Calculated properties

| Formula | Symmetry | Theory | Remark | Result |
|---|---|---|---|---|
| cubic Sc3TiPd4Sb4 | P-43m | r²SCAN+rVV10 | the magnetic order is undecided | magnetization M 0.0 μB per atom |
| ZnBeWMoN4 | R3m | derived from r²SCAN and from AFQMC on cohesion (with the RPA's size correction) | - | cohesive energy per unit volume (AFQMC) 0.581 eV/Å³ |